Task: estimate the GGA-PBEsol result for the ordered CdS0.5Te0.5(11-20) surface (P3m1, No. 156) (6.5 Å thin film).
Answer: valence band maximum below the vacuum level 5.6 eV